Calculated properties

Task: estimate the DFT-r2SCAN result for Ti$_2$FePdPt$_2$Al$_2$ (No. 115).
Answer: resistivity times mean free path along worst axis 17.4 ×10⁻¹⁶ Ω m²

Q: What does DFT-r2SCAN give for Dy$_2$MgSi$_2$ (No. 127)?
A: The absorption of a small sphere in water (400 to 700 nm) is 12 μm²/μm³ and the absorption of a small sphere in water (700 to 1350 nm) is 5.1 μm²/μm³.

Q: What does DFT-r2SCAN give for NaAcMo$_2$O$_8$ (No. 82)?
A: The mean Bader basin volume (Na) is 9.1 Å³, the mean Bader basin volume (Ac) is 20.8 Å³, the mean Bader basin volume (Mo) is 10.0 Å³ and the mean Bader basin volume (O) is 15.6 Å³.

Q: What does DFT-r2SCAN give for Hf$_2$Cr$_3$Ir (No. 194)?
A: The nearest neighbours (Cr–Cr) is 2.44 Å, the nearest neighbours (Cr–Ir) is 2.62 Å and the nearest neighbours (Hf–Ir) is 2.97 Å.

Q: What does DFT-r2SCAN give for ScAuZnAl (No. 216)?
A: The volume is 17 Å³ per atom.

Task: estimate the DFT-r2SCAN result for VNi$_3$Zn$_2$ (No. 123).
Answer: interband ε2 (0.5 eV) 62, interband ε2 (0.75 eV) 47, interband ε2 (1 eV) 46, interband ε2 (1.25 eV) 37, interband ε2 (1.5 eV) 29 and interband ε2 (2 eV) 23

Task: estimate the DFT-r2SCAN result for Rb$_2$CaThO$_4$ (No. 10).
Answer: volume 18 Å³ per atom

Q: What does r2SCAN+rVV10 give for HgNbBr$_6$ (No. 12)?
A: The electron mass (at 11° from c) is 2.1 m_e, the electron mass (along b) is 3.6 m_e and the electron mass (at 11° from the normal to the bc plane) is 4.1 m_e.

Q: What does r2SCAN+U+rVV10 shifted to the HSE06 gap give for FeI$_3$Br$_4$ (No. 44)?
A: The calculated onset above band gap is 0.25 eV, the onset of direct absorption at 10 per μm is 2.34 eV, the direct absorption at 589 nm is 1.2 per μm and the efficiency of an ideal solar cell 0.5 μm thick by direct absorption is 19.5 %.

Q: What does r2SCAN+U give for BaSrCrAmO$_6$ (No. 15)?
A: The net moment is 0.0 μB per atom.

Q: What does DFT-r2SCAN give for Y$_2$Mg (No. 62)?
A: The mean Bader basin volume (Y) is 26.3 Å³ and the mean Bader basin volume (Mg) is 37.0 Å³.

Q: What does DFT-r2SCAN give for Cs$_3$NdMo$_3$O$_{12}$ (No. 62)?
A: The mean electron mass is 7.00 electron masses.